compound, symmetry, case, functional, remark, surface formation energy [J/m2]
tetragonal MnGaN₂, "I4̄2d, #122", (111) slab, r²SCAN, -, 1.5
rhombohedral Li₂ZrTeO₆, "R3, #146", (21̄1̄3) slab, r²SCAN, -, 1.4
triclinic CuMg₃AlTe₅, "P1, #1", (101̄) slab, r2SCAN+rVV10, -, 0.6
RbNbTe2, P63/mmc, (10-12) surface, r²SCAN, -, 0.3
orthorhombic Ti₄CuGa₇Al₄, "Immm, #71", (211) slab, r²SCAN, -, 1.3
monoclinic CaMgHf₂N₄, "P2/c, #13", (101̄) slab, r²SCAN, -, 1.3
orthorhombic Lu₂NiSn₆, "Cmmm, #65", "(131) slab, spin polarization neglected", r²SCAN, -, 0.9
trigonal CsSc₂SnTe₂, "P3̄m1, #164", (011̄2) slab, r²SCAN, -, 0.3
ZrMo3N6, P63/mcm, (0001) surface, r²SCAN, -, 1.3
monoclinic Co₄P₃S, "Pm, #6", (001) slab, r2SCAN+rVV10, -, 1.0
orthorhombic Y₂CdSe₄, "Cmc2₁, #36", (130) slab, r2SCAN+rVV10, -, 0.7
In3TaO7, C2221, (011) surface, r²SCAN, -, 0.8
rhombohedral ordered Sn₀.₂₅Ge₀.₇₅Te, "R3m, #160", (101̄4) slab, r²SCAN, -, 0.2
Ni2Pt7, P-31m, (2-1-11) surface, r²SCAN, -, 1.8
cubic ordered Ba₀.₇₅Sr₀.₂₅O, "Pm3̄m, #221", (310) slab, r²SCAN, -, 0.6
orthorhombic KV₂Mo₂O₈(AsO₄), "P2₁2₁2₁, #19", (010) slab, r2SCAN+rVV10, -, 0.4
tetragonal ThSiS₄, "I4₁/a, #88", (101) slab, PBEsol, -, 0.3
orthorhombic Cr₃Mo₂O₁₂, "Pbcn, #60", (100) slab, r²SCAN, -, 0.5
cubic Ni₃AuN, "Pm3̄m, #221", (100) slab, PBEsol, -, 1.6
rhombohedral AlB, "R3m, #160", (0001) slab, r2SCAN+rVV10, -, 0.9
cubic OsTeS, "P2₁3, #198", (100) slab, r2SCAN+rVV10, -, 1.4
orthorhombic MgTiTa₂Mo₂O₁₂, "Cmmm, #65", (010) slab, r2SCAN+rVV10, -, 1.1
rhombohedral C₄₉O, "R3m, #160", (022̄1) slab, r²SCAN, may be polar, 3.9
rhombohedral Nb₂O₃, "R3̄, #148", (213̄4) slab, r²SCAN, -, 1.3